Calculated properties

When the (11-21) surface of LaMgGa (space group P-62m) is calculated with DFT (r2SCAN) (remark: on the LaGa side of (11−21), N next to La, H to La and Mg), the DFT-r2SCAN energy of side-by-side NH<sub>3</sub> dissociation products is -1.94 eV.